{"compound": "tetragonal VTa₂O₆", "space_group": "P4₂/mnm", "system": "Mg at the Ta position (Mg_Ta), 1-in-8 replacement", "method": "HSE", "remark": "not the ground state", "calculated E_LUMO − E_HOMO [eV]": 0.324, "net spin magnetisation per cell [μ_B]": 9, "largest atomic spin magnetic moment [μ_B]": 2.438}
{"compound": "orthorhombic Ga₇BAs₄Sb₄", "space_group": "Amm2", "system": "S at the As position (S_As) (site 1 of 3), 1-in-8 replacement", "method": "LDA", "calculated E_LUMO − E_HOMO [eV]": 0.000}
{"compound": "orthorhombic Zn₄Mg₃O₇", "space_group": "Imm2", "system": "neutral vacancy on the Zn sublattice (V_Zn) (site 2 of 2), 28 atoms per supercell", "method": "RS-DDH", "remark": "doubtful: the k-mesh, or the interpolation on it, may be too coarse", "calculated E_LUMO − E_HOMO [eV]": 1.046}
{"compound": "rhombohedral Ga₅In₂Sb₇", "space_group": "R3m", "system": "neutral vacancy on the Ga sublattice (V_Ga) (site 4 of 5), 42 atoms per supercell", "method": "HISS", "calculated E_LUMO − E_HOMO [eV]": 0.000}
{"compound": "cubic inverse perovskite Ca₃GeO", "system": "W at the Ca position (W_Ca), 1-in-24 replacement", "method": "LDA", "calculated E_LUMO − E_HOMO [eV]": 0.000}
{"compound": "rhombohedral Ga₇Te₁₀", "space_group": "R32", "system": "vanadium at the Te position (site 4 of 5), 1-in-20 replacement", "method": "LDA", "calculated E_LUMO − E_HOMO [eV]": 0.000}
{"compound": "monoclinic In₃Sc₂YTe₆", "space_group": "C2/m", "system": "Sb at the Te position (Sb_Te) (site 1 of 2), 1-in-18 replacement", "method": "SG4", "calculated E_LUMO − E_HOMO [eV]": 0.000}
{"compound": "rhombohedral PbLi₂F₆", "space_group": "R3", "system": "neutral Li self-interstitial (Liᵢ), 36 atoms per supercell", "method": "RS-DDH", "calculated E_LUMO − E_HOMO [eV]": 3.719, "net spin magnetisation per cell [μ_B]": 1, "largest atomic spin magnetic moment [μ_B]": 0.258}
{"compound": "half-Heusler CdNaAs", "system": "Hg at the Cd position (Hg_Cd), 6.25% Hg substitution", "method": "HSE", "calculated E_LUMO − E_HOMO [eV]": 0.112}
{"compound": "Mo2RuTe4", "space_group": "P1", "system": "neutral Te-on-Mo antisite (site 3 of 4), 28-atom cell", "method": "HSE", "calculated E_LUMO − E_HOMO [eV]": 0.000}
{"compound": "rhombohedral HgCdSeTe", "space_group": "R3m", "system": "neutral antisite Hg on the Cd sublattice (Hg_Cd), 28 atoms per supercell", "method": "r²SCAN", "calculated E_LUMO − E_HOMO [eV]": 0.000}
{"compound": "rhombohedral Zn₂Cd₂S₃Te", "space_group": "R3m", "method": "LDA", "calculated E_LUMO − E_HOMO [eV]": 0.000}
{"compound": "tetragonal TaP", "space_group": "I4₁md", "system": "neutral P self-interstitial (Pᵢ), 36 atoms per supercell", "method": "HSE", "calculated E_LUMO − E_HOMO [eV]": 0.000}
{"compound": "rhombohedral Al₇P₂AsSb₄", "space_group": "R3m", "system": "Sn at the Al position (Sn_Al) (site 3 of 7), 1-in-28 replacement", "method": "r2SCAN-L", "calculated E_LUMO − E_HOMO [eV]": 0.000}
{"compound": "triclinic ZnCs₂P₂Se₆", "space_group": "P1̄", "system": "Cl at the Se position (Cl_Se) (site 1 of 6), 1-in-24 replacement", "method": "RS-DDH", "calculated E_LUMO − E_HOMO [eV]": 1.545, "net spin magnetisation per cell [μ_B]": 1, "largest atomic spin magnetic moment [μ_B]": 0.199}
{"compound": "rhombohedral In₇P₂As₄Sb", "space_group": "R3m", "method": "HISS", "calculated E_LUMO − E_HOMO [eV]": 0.030}
{"compound": "beta-Y₂Si₂O₇", "system": "Ag at the Si position (Ag_Si), 1-in-6 replacement", "method": "r2SCAN0", "calculated E_LUMO − E_HOMO [eV]": 3.545, "net spin magnetisation per cell [μ_B]": 1, "largest atomic spin magnetic moment [μ_B]": 0.887}
{"compound": "orthorhombic Si₁₃C", "space_group": "Imm2", "system": "neutral vacancy on the Si sublattice (V_Si) (site 1 of 7), 28 atoms per supercell", "method": "LDA", "calculated E_LUMO − E_HOMO [eV]": 0.000}
{"compound": "trigonal Zn₃HgSe₂Te₂", "space_group": "P3m1", "system": "Sb at the Se position (Sb_Se) (next to 4 Zn), 1-in-8 replacement", "method": "LDA", "calculated E_LUMO − E_HOMO [eV]": 0.000}
{"compound": "trigonal Ga₄In₂PSb₅", "space_group": "P3m1", "system": "neutral vacancy on the Sb sublattice (V_Sb) (site 5 of 5), 48 atoms per supercell", "method": "HSE", "calculated E_LUMO − E_HOMO [eV]": 0.000}
{"compound": "Ge7S2Se2Te3", "space_group": "Cm", "system": "Ga substituting for Ge (site 6 of 7), 1 in 28", "method": "LDA", "calculated E_LUMO − E_HOMO [eV]": 0.000}
{"compound": "rhombohedral Bi₂ScNaO₆", "space_group": "R3", "system": "neutral O self-interstitial (Oᵢ), 30 atoms per supercell", "method": "r2SCAN+D3(BJ)", "calculated E_LUMO − E_HOMO [eV]": 1.177}
{"compound": "As2Te3", "system": "Cl substituting for Te (3-fold site) in a sheet, 16.7% Cl", "method": "optPBE-vdW", "calculated E_LUMO − E_HOMO [eV]": 0.000}
{"compound": "ε-InSe", "space_group": "P6̄m2", "system": "Au at the Se position (Au_Se) (site 1 of 2), 1-in-16 replacement", "method": "DD-RSH-CAM", "calculated E_LUMO − E_HOMO [eV]": 0.000}
{"compound": "Hf2Zr2S7Se", "space_group": "P3m1", "system": "Br substituting for S (site 1 of 7), 1 in 28", "method": "LDA", "calculated E_LUMO − E_HOMO [eV]": 0.000}
{"compound": "monoclinic LaSe₂", "space_group": "P2₁/c", "system": "Te at the Se position (Te_Se) (next to 1 Se), 1-in-16 replacement", "method": "TM", "calculated E_LUMO − E_HOMO [eV]": 0.118}
{"compound": "orthorhombic Mo₃WSe₄Te₄", "space_group": "Pmm2", "system": "In at the Mo position (In_Mo) (site 3 of 3), 1-in-6 replacement", "method": "HSE12", "remark": "doubtful: the moment doesn't fit the electron count, so bands are partly filled on this k-mesh", "calculated E_LUMO − E_HOMO [eV]": 0.000, "net spin magnetisation per cell [μ_B]": 1.502, "largest atomic spin magnetic moment [μ_B]": 0.727}
{"compound": "Mg2CuGaS4", "space_group": "I-42m", "system": "Pt substituting for Cu, 1 in 5", "method": "HISS", "calculated E_LUMO − E_HOMO [eV]": 2.331, "net spin magnetisation per cell [μ_B]": 1, "largest atomic spin magnetic moment [μ_B]": 0.614}
{"compound": "α-cristobalite SiO2", "space_group": "P41212", "system": "neutral Si interstitial, 24-atom cell", "method": "GW (G₀W₀@r2SCAN)", "calculated E_LUMO − E_HOMO [eV]": 4.036}
{"compound": "monoclinic SnZrS₂Te₂", "space_group": "Cm", "system": "neutral Zr self-interstitial (Zrᵢ), 24 atoms per supercell", "method": "HSE", "calculated E_LUMO − E_HOMO [eV]": 0.000}
{"compound": "LaVO4", "space_group": "I41/a", "system": "neutral La vacancy, 48-atom cell", "method": "HSE", "remark": "doubtful: the run may have ended in a false, metastable or unconverged electronic or spin state", "calculated E_LUMO − E_HOMO [eV]": 0.000}
{"compound": "RaHfO3", "space_group": "Pm-3m", "system": "neutral O interstitial, 35-atom cell", "method": "HSE", "calculated E_LUMO − E_HOMO [eV]": 3.007, "net spin magnetisation per cell [μ_B]": 2, "largest atomic spin magnetic moment [μ_B]": 1.162}